RPBE predicts that a two-dimensional structure of Al2PN has a valence band maximum below the vacuum level of 4.6 eV.
PBE0@PBE gives the (100) facet of gallium aluminum arsenide Ga3Al2As5 (space group Imm2, #44) (4.1 Å thick film) a valence band maximum below the vacuum level of 6.2 eV.
PBE+rVV10L predicts that the (010) surface of alpha-PbF2 (space group Pnma) (7.7 Å film) has a valence band maximum below the vacuum level of 6.6 eV.
DFT (PBE) gives a two-dimensional structure of SnGe3C4 a valence band maximum below the vacuum level of 4.8 eV.
DFT-LDA predicts that the (11-20) facet of rubidium scandium oxide RbScO2 (space group R-3m, #166) (8.0 Å thick film) has a valence band maximum below the vacuum level of 3.7 eV.
DFT (PBEsol) predicts that the (100) surface of BaCdPF (space group P4/nmm) (6.6 Å film) has a valence band maximum below the vacuum level of 3.7 eV.
DFT (PBEsol) gives the (010) facet of lautite (CuAsS) (3.8 Å thick film) a valence band maximum below the vacuum level of 5.0 eV.
rSCAN gives the (11-20) facet of scandium aluminum nitride ScAlN2 (space group R3m, #160) (11.5 Å thick film) a valence band maximum below the vacuum level of 4.3 eV.
DFT-LDA predicts that the (11-20) facet of B2AsSb (space group R3m, #160) (3.5 Å thick film) has a valence band maximum below the vacuum level of 5.3 eV.
hybrid DFT (HSE06) gives the (11-20) facet of cadmium mercury zinc sulfide CdHgZn3S5 (space group R3m, #160) (3.9 Å thick film) a valence band maximum below the vacuum level of 6.6 eV.
DFT (PBE) gives a (11-20) film of GaP (about 8 Å thick, with Sb for the outermost P) a valence band maximum below the vacuum level of 4.9 eV.
DFT (PBE) predicts that the (010) surface of TiO2-II (space group Pbcn) (5.6 Å film) has a valence band maximum below the vacuum level of 7.3 eV. In the lab, TiO2 (anatase, I41/amd) shows an ionisation energy of 7.3 eV (valence band maximum relative to vacuum).
DFT-LDA gives a two-dimensional structure of In2SeS (space group Pm, #6) (1 ML) a valence band maximum below the vacuum level of 6.3 eV.
DFT-LDA predicts that a sheet of Sn3S2Se4 (space group R3) (1 layer) (remark: doubtful) has a valence band maximum below the vacuum level of 6.4 eV.
DFT (PBEsol) gives the (0001) surface of A-type Y2O3 (space group P-3m1) (17.3 Å film) a valence band maximum below the vacuum level of 6.4 eV.
DFT-LDA gives the (100) surface of In2AlAs3 (space group Imm2) (6.3 Å film) a valence band maximum below the vacuum level of 5.2 eV.